DFT results

* polar orthorhombic (Pca21) ZrO2 with Lu on 6.25% of the cation sites and compensating vacancies on 1.56% of the O sites, (001) film at +2% biaxial strain, one quasi-random Zr30Lu2O63 cell, uniform polarization reversal with oxygen crossing the cation planes, through Pbcm: r2SCAN+rVV10 mean travel of the anions relative to the cations 0.742 Å, effective charge of an anion over its travel -2.07 e